* amorphous InGaZnO4 with a low mass density of 5.24 g cm⁻³, Zn atom (bonded to 3 O; 3.71 Å from the defect) at an O vacancy (charge +2; the missing O was bonded to 1 In and 2 Ga; nearest metals Ga at 1.9 Å, Ga at 2.2 Å, In at 2.7 Å, Ga at 3.2 Å and Zn at 3.5 Å): DFT (r2SCAN) (remark: not checked against measurements; a learned potential made the glass; without the cell's charged background, about 0.2 eV higher per unit of positive charge; with the core hole its sign may differ) ΔE_B(Zn 1s, initial state) with respect to the pristine-film Zn average 0.74 eV, ΔE_B(Zn 1s, initial state) with respect to the same site in the defect-free cell 0.08 eV
* In-Zn-O in the amorphous phase (In:Zn at. ratio 1:3), Zn atom (bonded to 4 O; to 3 O without the defect; 2.53 Å from the defect) at interstitial H (charge -1; as a hydroxyl; nearest metals Zn at 2.2 Å, In at 2.4 Å, Zn at 2.5 Å, In at 2.6 Å and Zn at 2.6 Å): DFT (r2SCAN) (remark: not checked against measurements; a learned potential made the glass; it may ionize in a larger cell; metals trap two of the electrons, and in HSE06 such forms are almost never as stable as charge +1; includes a lasting rearrangement of the glass; without the cell's charged background, about 0.2 eV higher per unit of positive charge; with the core hole its sign may differ) ΔE_B(Zn 1s, initial state) with respect to the pristine-film Zn average 0.25 eV, ΔE_B(Zn 1s, initial state) with respect to the same site in the defect-free cell -0.17 eV
* a-In–Ga–Zn–O with cation ratio In:Ga:Zn = 10:1:1, Zn atom (with a share of the trapped electrons; neighbours O at 1.91 and 1.93 Å; nearest metal In at 2.57 Å; 4.62 Å from the defect) at interstitial H (charge -1; as a hydroxyl; nearest metals In at 2.6 Å, Ga at 2.6 Å, Ga at 2.8 Å, In at 2.8 Å and In at 3.1 Å): DFT (r2SCAN) (remark: not checked against measurements; a learned potential made the glass; it may ionize in a larger cell; metals trap two of the electrons, and in HSE06 such forms are almost never as stable as charge +1; includes a lasting rearrangement of the glass; without the cell's charged background, about 0.2 eV higher per unit of positive charge; with the core hole its sign may differ) ΔE_B(Zn 1s, initial state) with respect to the pristine-film Zn average 1.23 eV, ΔE_B(Zn 1s, initial state) with respect to the same site in the defect-free cell 1.12 eV
* a-In–Ga–Zn–O with cation ratio In:Ga:Zn = 2:1:2, Zn atom (bonded to 4 O; 3.73 Å from the defect) at an O vacancy holding one H (charge +1; as H on metal; the missing O was bonded to 3 In and 1 Ga; nearest metals Ga at 1.8 Å, In at 2.4 Å, In at 2.5 Å, In at 2.5 Å and Ga at 3.6 Å): DFT (r2SCAN) (remark: not checked against measurements; a learned potential made the glass; without the cell's charged background, about 0.2 eV higher per unit of positive charge; with the core hole its sign may differ) ΔE_B(Zn 1s, initial state) with respect to the pristine-film Zn average -0.04 eV, ΔE_B(Zn 1s, initial state) with respect to the same site in the defect-free cell 0.00 eV
* a-In–Ga–Zn–O with cation ratio In:Ga:Zn = 1:1:2, Zn atom (bonded to 4 O; to 5 O without the defect; 2.42 Å from the defect) at an O vacancy holding two H (charge +2; as one H on metal and a hydroxyl; the missing O was bonded to 1 In, 1 Ga and 2 Zn; nearest metals In at 2.0 Å, Zn at 2.2 Å, Zn at 2.4 Å, Ga at 2.6 Å and Zn at 3.5 Å): DFT (r2SCAN) (remark: not checked against measurements; a learned potential made the glass; includes a lasting rearrangement of the glass; without the cell's charged background, about 0.2 eV higher per unit of positive charge; with the core hole its sign may differ) ΔE_B(Zn 1s, initial state) with respect to the pristine-film Zn average 0.01 eV, ΔE_B(Zn 1s, initial state) with respect to the same site in the defect-free cell -0.20 eV
* a-In–Ga–Zn–O with cation ratio In:Ga:Zn = 5:1:3, Zn atom (bonded to 4 O and 1 H; to 4 O without the defect; 1.76 Å from the defect) at interstitial H (charge -1; as H on metal; nearest metals Zn at 1.7 Å, Zn at 1.8 Å, Zn at 1.9 Å, In at 3.3 Å and In at 3.3 Å): DFT (r2SCAN) (remark: not checked against measurements; a learned potential made the glass; usually not the lowest form at this charge; without the cell's charged background, about 0.2 eV higher per unit of positive charge; with the core hole its sign may differ) ΔE_B(Zn 1s, initial state) with respect to the pristine-film Zn average 0.09 eV, ΔE_B(Zn 1s, initial state) with respect to the same site in the defect-free cell -0.15 eV
* amorphous In-Zn oxide (In:Zn = 1:1), Zn atom (bonded to 5 O; 2.51 Å from the defect) at interstitial H (charge +1; as a hydroxyl; nearest metals Zn at 2.2 Å, Zn at 2.4 Å, Zn at 2.5 Å, In at 2.6 Å and In at 2.7 Å): DFT (r2SCAN) (remark: not checked against measurements; a learned potential made the glass; includes a lasting rearrangement of the glass; without the cell's charged background, about 0.2 eV higher per unit of positive charge; with the core hole its sign may differ) ΔE_B(Zn 1s, initial state) with respect to the pristine-film Zn average 0.12 eV, ΔE_B(Zn 1s, initial state) with respect to the same site in the defect-free cell 0.00 eV
* a-In–Ga–Zn–O with cation ratio In:Ga:Zn = 1:3:6, Zn atom (bonded to 4 O; 3.48 Å from the defect) at an O vacancy holding one H (charge -1; as H on metal; the missing O was bonded to 1 In and 2 Zn; nearest metals Zn at 1.8 Å, In at 2.1 Å, Zn at 2.8 Å, Zn at 2.8 Å and Zn at 3.0 Å): DFT (r2SCAN) (remark: not checked against measurements; a learned potential made the glass; it may ionize in a larger cell; metals trap two of the electrons, and in HSE06 such forms are almost never as stable as charge +1; without the cell's charged background, about 0.2 eV higher per unit of positive charge; with the core hole its sign may differ) ΔE_B(Zn 1s, initial state) with respect to the pristine-film Zn average 0.05 eV, ΔE_B(Zn 1s, initial state) with respect to the same site in the defect-free cell -0.08 eV
* a-In–Ga–Zn–O with cation ratio In:Ga:Zn = 3:1:2, Zn atom (bonded to 3 O and 1 H; to 4 O without the defect; 1.92 Å from the defect) at an O vacancy holding two H (charge +2; as one H on metal and a hydroxyl; the missing O was bonded to 1 In, 1 Ga and 2 Zn; nearest metals Zn at 1.7 Å, Ga at 2.0 Å, Zn at 2.1 Å, In at 3.0 Å and Ga at 3.4 Å): DFT (r2SCAN) (remark: not checked against measurements; a learned potential made the glass; includes a lasting rearrangement of the glass; without the cell's charged background, about 0.2 eV higher per unit of positive charge; with the core hole its sign may differ) ΔE_B(Zn 1s, initial state) with respect to the pristine-film Zn average 0.59 eV, ΔE_B(Zn 1s, initial state) with respect to the same site in the defect-free cell 0.33 eV
* a-In–Ga–Zn–O with cation ratio In:Ga:Zn = 4:2:3, Zn atom (bonded to 4 O; 3.94 Å from the defect) at an O vacancy (charge 0; the missing O was bonded to 2 In and 2 Ga; nearest metals Ga at 1.5 Å, Ga at 1.9 Å, In at 2.4 Å, In at 2.5 Å and Zn at 3.5 Å): DFT (r2SCAN) (remark: not checked against measurements; a learned potential made the glass; it may ionize in a larger cell; with the core hole its sign may differ) ΔE_B(Zn 1s, initial state) with respect to the pristine-film Zn average -0.02 eV, ΔE_B(Zn 1s, initial state) with respect to the same site in the defect-free cell 0.15 eV
* a-In–Ga–Zn–O with cation ratio In:Ga:Zn = 1:1:4, Zn atom (with a share of the trapped electrons; neighbours O at 2.03, 2.03 and 2.04 Å; nearest metal Zn at 2.67 Å; 1.66 Å from the defect) at an O vacancy holding one H (charge -1; as H on metal; the missing O was bonded to 1 Ga and 2 Zn; nearest metals Zn at 1.6 Å, Zn at 1.7 Å, Zn at 2.1 Å, Zn at 2.2 Å and Zn at 3.3 Å): DFT (r2SCAN) (remark: not checked against measurements; a learned potential made the glass; it may ionize in a larger cell; metals trap two of the electrons, and in HSE06 such forms are almost never as stable as charge +1; includes a lasting rearrangement of the glass; without the cell's charged background, about 0.2 eV higher per unit of positive charge; with the core hole its sign may differ) ΔE_B(Zn 1s, initial state) with respect to the pristine-film Zn average 0.66 eV, ΔE_B(Zn 1s, initial state) with respect to the same site in the defect-free cell 0.71 eV